Simulation summary

Calculations on the (100) surface of SrBiO2I [Cmcm] (5.9 Å film) with r²SCAN yield a mean nearest-neighbor separation of 2.449 Å, an extent of the slab's atomic coordinates along the surface normal of 8.904 Å and a shortest interatomic distance d_min of 2.065 Å.

Calculations on a 2D sheet of orthorhombic TlF [Pbcm] (2-layer slab) with LDA yield an IP of 5.94 eV.